{"compound": "BaMnAlF7", "space_group": "C2/c", "method": "hybrid DFT (HSE06)", "calculated lowest direct bandgap [eV]": 6.15}
{"compound": "Rb2Mg3S4", "space_group": "Ibam", "method": "hybrid DFT (HSE06)", "calculated lowest direct bandgap [eV]": 4.42, "calculated band gap with SOC [eV]": 4.31}
{"compound": "V2Ru3As2", "space_group": "R3m", "method": "hybrid DFT (HSE06)", "calculated lowest direct bandgap [eV]": 0.79}
{"compound": "Rb3CeDy2S6", "space_group": "C2/m", "method": "r2SCAN+rVV10", "remark": "4f levels left out", "calculated lowest direct bandgap [eV]": 0.77}
{"compound": "FrCeZnTe3", "space_group": "Cmcm", "method": "hybrid DFT (HSE06)", "calculated lowest direct bandgap [eV]": 2.29}
{"compound": "BiTa3O9", "space_group": "P21/m", "method": "GW (G₀W₀@r2SCAN)", "calculated lowest direct bandgap [eV]": 4.60, "quasiparticle weight at the valence band maximum": 0.77, "renormalisation factor Z at the conduction-band minimum": 0.80, "calculated band gap with SOC [eV]": 4.42, "calculated minimum direct band gap with spin-orbit coupling [eV]": 4.42}
{"compound": "C4H9FeN2O2S", "space_group": "C2/m", "method": "hybrid DFT (HSE06)", "calculated lowest direct bandgap [eV]": 3.44}
{"compound": "Fe2Al9Si4O24", "space_group": "C2/m", "method": "hybrid DFT (HSE06)", "calculated lowest direct bandgap [eV]": 0.67}
{"compound": "CsRu(PO4)2", "space_group": "P-3", "method": "hybrid DFT (HSE06)", "calculated lowest direct bandgap [eV]": 2.16}
{"compound": "Rb5Cl2F3", "space_group": "C2/m", "method": "hybrid DFT (HSE06)", "calculated lowest direct bandgap [eV]": 6.56, "calculated band gap with SOC [eV]": 6.55}
{"compound": "Ba2SrSb2", "space_group": "P-3m1", "method": "r2SCAN+rVV10", "calculated lowest direct bandgap [eV]": 0.98, "calculated band gap with SOC [eV]": 0.47}
{"compound": "HfV3O9", "space_group": "Cc", "method": "hybrid DFT (HSE06)", "calculated lowest direct bandgap [eV]": 1.98, "calculated band gap with SOC [eV]": 1.84}
{"compound": "HoErCBr2", "space_group": "P3m1", "method": "hybrid DFT (HSE06)", "remark": "4f levels left out", "calculated lowest direct bandgap [eV]": 1.63}
{"compound": "MgSc2O4", "space_group": "Fd-3m", "method": "hybrid DFT (HSE06)", "calculated lowest direct bandgap [eV]": 5.73, "calculated band gap with SOC [eV]": 5.72}
{"compound": "Na2PbReCl8", "space_group": "P2/m", "method": "hybrid DFT (HSE06)", "calculated lowest direct bandgap [eV]": 2.37}
{"compound": "Cs3SrCd2Cl9", "space_group": "P-3m1", "method": "r2SCAN+rVV10", "calculated lowest direct bandgap [eV]": 3.89}
{"compound": "NiMnCl4", "space_group": "P2/m", "method": "hybrid DFT (HSE06)", "calculated lowest direct bandgap [eV]": 3.72}
{"compound": "KAgAl2Br8", "space_group": "P-3", "method": "r2SCAN+rVV10", "calculated lowest direct bandgap [eV]": 3.75}
{"compound": "Sm(SO4)(OH)", "space_group": "P2_1/c", "method": "hybrid DFT (HSE06)", "remark": "4f levels left out", "calculated lowest direct bandgap [eV]": 7.77}
{"compound": "BaPb5S6", "space_group": "C2/m", "method": "hybrid DFT (HSE06)", "calculated lowest direct bandgap [eV]": 1.56, "calculated band gap with SOC [eV]": 1.07, "calculated minimum direct band gap with spin-orbit coupling [eV]": 1.07}
{"compound": "K2WO2F4", "space_group": "C2/m", "method": "hybrid DFT (HSE06)", "calculated lowest direct bandgap [eV]": 4.20, "calculated band gap with SOC [eV]": 4.18, "calculated minimum direct band gap with spin-orbit coupling [eV]": 4.19}
{"compound": "Li2ScInCl6", "space_group": "R-3", "method": "hybrid DFT (HSE06)", "calculated lowest direct bandgap [eV]": 4.22, "calculated band gap with SOC [eV]": 3.92}
{"compound": "NaSmMgCl6", "space_group": "P-31c", "method": "r2SCAN+rVV10", "remark": "4f levels left out", "calculated lowest direct bandgap [eV]": 5.33}
{"compound": "RbPtIrO6", "space_group": "P312", "method": "hybrid DFT (HSE06)", "calculated lowest direct bandgap [eV]": 1.16, "calculated band gap with SOC [eV]": 0.24, "calculated minimum direct band gap with spin-orbit coupling [eV]": 0.52}
{"compound": "AgAuTeS3", "space_group": "P2_1/m", "method": "hybrid DFT (HSE06)", "calculated lowest direct bandgap [eV]": 1.36, "calculated band gap with SOC [eV]": 0.52, "calculated minimum direct band gap with spin-orbit coupling [eV]": 1.37}
{"compound": "Ca5PdO6", "space_group": "C2/m", "method": "hybrid DFT (HSE06)", "calculated lowest direct bandgap [eV]": 3.08}
{"compound": "C24H18Cl2N4O2", "space_group": "P-1", "method": "hybrid DFT (HSE06)", "calculated lowest direct bandgap [eV]": 1.97, "calculated band gap with SOC [eV]": 1.97}
{"compound": "BiAlRuO6", "space_group": "P4_2nm", "method": "hybrid DFT (HSE06)", "calculated lowest direct bandgap [eV]": 1.44}
{"compound": "Ca3PI3", "space_group": "I4132", "method": "hybrid DFT (HSE06)", "calculated lowest direct bandgap [eV]": 2.90, "calculated band gap with SOC [eV]": 2.82, "calculated minimum direct band gap with spin-orbit coupling [eV]": 2.82}
{"compound": "BaSO4", "space_group": "Cmcm", "method": "hybrid DFT (HSE06)", "calculated lowest direct bandgap [eV]": 7.56, "calculated band gap with SOC [eV]": 7.47}
{"compound": "2H-WS2", "method": "GW (G₀W₀@r2SCAN)", "calculated lowest direct bandgap [eV]": 2.26, "quasiparticle weight at the valence band maximum": 0.77, "renormalisation factor Z at the conduction-band minimum": 0.78, "calculated band gap with SOC [eV]": 1.50, "calculated minimum direct band gap with spin-orbit coupling [eV]": 2.06, "experiment": "smallest direct gap 1.98 eV (300 K, A exciton transition energy, exciton binding not added), band gap 1.35 eV (indirect, bulk)"}
{"compound": "Ca6As2PI3", "space_group": "C2/m", "method": "hybrid DFT (HSE06)", "calculated lowest direct bandgap [eV]": 2.57, "calculated band gap with SOC [eV]": 2.15, "calculated minimum direct band gap with spin-orbit coupling [eV]": 2.56}